Calculated properties

formula & space group & system & lab value & method & remark & result \\
\hline
Ni₃O₆Pt & R3, rhombohedral & - & - & r2SCAN meta-GGA & - & lattice parameter a 4.992 Å; c-axis lattice parameter 13.49 Å \\
F₂MnO₈P₂V & P1̄, triclinic & Mn(P)⁰, 28-atom cell, from the pure elements & - & N12 & doubtful: it includes the strain energy of another functional's geometry & defect formation energy 3.87 eV \\
Ca2TiO4 & Fddd & neutral O vacancy, 28-atom cell, from the pure elements & - & HSE06 hybrid DFT & doubtful: it includes the strain energy of another functional's geometry & defect formation energy 6.04 eV \\
YMnCo4 & F-43m & - & - & r2SCAN meta-GGA & - & lattice parameter a 6.941 Å \\
BaO₈P₂Si & C2/m, monoclinic & Mo(Si), 1 in 4 & - & GGA-PBEsol & - & ΔE_sub 3.69 eV \\
AlAs₃Ga₂ & Cc, monoclinic & Alᵢ⁰, 48-atom cell, from the pure elements & - & HSE06 hybrid DFT & doubtful: it includes the strain energy of another functional's geometry & defect formation energy 3.41 eV \\
Al₂SeSi(110) surface & I4̄2d, tetragonal & 8.0 Å film & - & r2SCAN meta-GGA & - & surface energy γ 0.79 J m-2 \\
La₂Nb₂O₅S₂ & I4/mmm, tetragonal & N(O) (4-fold site), 10% N & - & r2SCAN meta-GGA & - & lattice parameter a 4.043 Å; c-axis lattice parameter 23.04 Å; mean dopant–neighbour distance over the 2 closest atoms 1.963 Å; relative change in volume per atom 0.223 % \\
Sc₃Sn₂Zr & P4̄m2, tetragonal & - & - & r2SCAN meta-GGA & - & lattice parameter a 4.262 Å; c-axis lattice parameter 7.844 Å \\
MgSSe₃Te₂Zn₅ & Pm, monoclinic & - & - & DFT-LDA & - & theoretical bandgap 1.02 eV \\
LiTaCoAl & F-43m & (110) surface, 16.6 Å film & - & r2SCAN meta-GGA & - & average nearest-neighbour interatomic distance 2.503 Å; slab thickness between the outermost nuclei 17.32 Å; minimum atomic pair distance r_min 2.373 Å \\
stibnite S₃Sb₂ & Pnma, orthorhombic & As(S) (3-fold site), 1 in 24 & undoped S3Sb2 (Pnma): band gap = 1.62 eV & HSE06+D3(BJ) & - & theoretical maximum gap around the Fermi energy 1.431 eV; theoretical E_gap (HOMO-LUMO) 0.000 eV \\